Computed values

[GW (G₀W₀@HSE06)] C6H16O14 (space group P-1), at 0.5 GPa: calculated lowest direct bandgap = 8.876 eV
[DFT (PBEsol)] tetragonal Sr2HfO4 (space group I4/mmm), at a pressure of 15 GPa: calculated lowest direct bandgap = 3.662 eV